Computed values

gaseous CH2=C=O, name: ketene
functional: B2GP-PLYP-D3(BJ)//ωB97X-D3(BJ)
remark: not checked against measurements; the ion is at best metastable
vertical detachment energy of the anion: 0.94 eV

gaseous CoHCl2, name: dichlorohydridocobalt
functional: PBE0-D3(BJ)//ωB97X-D3(BJ)
remark: not checked against measurements; not a one-electron transition, so may not be a spectrum's first strong band
vertical detachment energy of the anion: 4.18 eV

gaseous CHFClI, name: chlorofluoroiodomethane
functional: r²SCAN-D4//ωB97X-D3(BJ)
remark: not checked against measurements; not a one-electron transition, so may not be a spectrum's first strong band
vertical photodetachment energy of the anion (loosely associated fragments): 3.24 eV

gaseous PdCpF, name: (cyclopentadienyl)fluoropalladium
functional: B2GP-PLYP-D3(BJ)//ωB97X-D3(BJ)
remark: not checked against measurements
vertical detachment energy of the anion: 2.65 eV

gaseous PdF4, name: palladium tetrafluoride
functional: CCSD(T)//ωB97X-D3(BJ)
remark: not checked against measurements; a large triples correction
vertical detachment energy of the anion: 6.47 eV

gaseous IrMeF3, name: trifluoro(methyl)iridium
functional: PBE0-D3(BJ)//ωB97X-D3(BJ)
remark: not checked against measurements
vertical detachment energy of the anion: 3.99 eV

gaseous IrI4, name: iridium tetraiodide
functional: B2GP-PLYP-D3(BJ)//ωB97X-D3(BJ)
remark: not checked against measurements; a ground state's spin is unsure; probably a little low, as the bonds to iodine come out too short
vertical detachment energy of the anion: 3.90 eV

gaseous AlH(NMe3), name: hydrido(trimethylamine)aluminium
functional: PBE0-D3(BJ)//ωB97X-D3(BJ)
remark: not checked against measurements; more diffuse functions might bind the anion more; the ion is at best metastable
vertical photodetachment energy of the anion (loosely associated fragments): 0.39 eV

gaseous NiMe, name: methylnickel
functional: B2GP-PLYP-D3(BJ)//ωB97X-D3(BJ)
remark: not checked against measurements; a ground state's spin is unsure; spin-contaminated; an electronic state is unsure
vertical detachment energy of the anion: 0.67 eV

gaseous TiO(OH), name: hydroxooxotitanium
functional: r²SCAN-D4//ωB97X-D3(BJ)
remark: not checked against measurements; a ground state's spin is unsure; not a one-electron transition, so may not be a spectrum's first strong band
vertical detachment energy of the anion: 1.19 eV

gaseous WS3, name: tungsten trisulfide
functional: B2GP-PLYP-D3(BJ)//ωB97X-D3(BJ)
remark: not checked against measurements; lacks the spin-orbit correction
vertical detachment energy of the anion: 4.26 eV

gaseous Ru(CO)(PH3), name: carbonyl(phosphine)ruthenium
functional: CCSD(T)//ωB97X-D3(BJ)
remark: not checked against measurements
vertical detachment energy of the anion: 1.44 eV